Formula  Symmetry  Case  Method  Remark  Result
TaWMo₂P₄  P3m1  -  r2SCAN  -  theoretical band gap 0.0 eV
K₆CuSi₂O₈  P1̄  sulfur incorporated on the oxygen sublattice (site 3 of 4), 4.17% S  HSE06  -  lattice constant a 6.283 Å; lattice constant b 6.756 Å; lattice constant c 7.642 Å; mean distance from the doped site to its nearest neighbour 2.159 Å; change in volume per atom 2.832 %
NpCuPO  P4/nmm  -  PBEsol  -  energy of formation -1.5 eV/atom
Ba₂SrMg  P4mm  neutral barium vacancy (13-fold site), 32-atom cell, from the pure elements  rVV10  doubtful: it includes the strain energy of another functional's geometry  defect formation energy 1.4 eV
Pd₅Zn₄Al (110) surface  P4/mmm  4.4 Å film  r2SCAN  -  density of states within about 0.2 eV of the Fermi level 0.421 states/eV per atom
TaNbC₂  I4₁/amd  -  PET-OMAD-S (machine-learned potential)  -  lowest optical phonon at the zone centre (negative if imaginary) 78.88 cm⁻¹
ZrCrMo5P4  Amm2  -  AM05  doubtful: it includes the strain energy of another functional's geometry  energy of formation -0.7 eV/atom
Sc₂W₂C₃  C2/m  -  MACE-MPA-0 (machine-learned potential)  -  energy of formation -0.5 eV/atom
TiCu4  I4/m  (100) surface, 8.7 Å film  HSE06  doubtful: it includes the strain energy of another functional's geometry  surface energy 2.2 J/m2
C14 TaCo2  P63/mmc  Mo substituting for Ta, 1 in 12  r2SCAN  -  density of states within about 0.4 eV of the Fermi level 1.177 states/eV per atom; spin polarisation near the Fermi level -16.80 %; net spin moment of the cell 39.06 μB; largest spin moment on one atom 1.712 μB
V₅Ru₆Zn  Cmmm  -  HISS  -  theoretical band gap 0.0 eV
Ta10Nb3  P-1  (010) surface, 16.2 Å film  SG4  -  density of states within about 0.2 eV of the Fermi level 1.330 states/eV per atom